Simulation summary

Task: estimate the PET-OMAD-S (machine-learned potential) result for Al$_3$B$_5$Sb$_8$ (P3m1) (remark: doubtful: it includes the strain energy of another functional's geometry).
Answer: heat of formation 0.4 eV per atom

Q: What does DFT-PBE give for tetragonal SnSrO$_3$?
A: The heat of formation is -2.2 eV per atom.

Q: What does DFT-PBE give for MoRuCN (P3m1) (remark: doubtful: it includes the strain energy of another functional's geometry)?
A: The heat of formation is 0.0 eV per atom.

Q: What does DFT-r2SCAN give for ordered Sn$_{0.5}$Ge$_{0.25}$Si$_{0.25}$ (R3m) (remark: doubtful: it includes the strain energy of another functional's geometry)?
A: The heat of formation is 0.1 eV per atom.

Q: What does PET-OMat-S (machine-learned potential) give for intermetallic Fe$_7$Mn (Cmmm)?
A: The heat of formation is 0.0 eV per atom.

Q: What does PBE+D3(BJ) give for WAsBr (P-6m2)?
A: The heat of formation is 0.1 eV per atom.

Q: What does DFT-r2SCAN give for intermetallic MnCoPt$_2$ (Pmmm) (remark: doubtful: it includes the strain energy of another functional's geometry)?
A: The heat of formation is -0.4 eV per atom.

Task: estimate the RPBE result for TiSiC$_2$ (P3m1) (remark: doubtful: it includes the strain energy of another functional's geometry).
Answer: heat of formation -0.1 eV per atom

Q: What does MACE-MPA-0+D3(BJ) (machine-learned potential) give for ordered Cd$_{0.5}$Zn$_{0.5}$SiO$_3$ (R3)?
A: The heat of formation is -2.3 eV per atom.

Task: estimate the PET-OMat-S (machine-learned potential) result for ordered TiGa$_{0.5}$Al$_{0.5}$ (Cmmm).
Answer: heat of formation -0.4 eV per atom

Q: What does DFT (LDA) give for SnReS3Se (P3m1) (remark: doubtful: it includes the strain energy of another functional's geometry)?
A: The heat of formation is -0.2 eV per atom.

Task: estimate the DFT-PBEsol result for NaLaZr2O6 (Cm) (remark: doubtful: it includes the strain energy of another functional's geometry).
Answer: heat of formation -3.2 eV per atom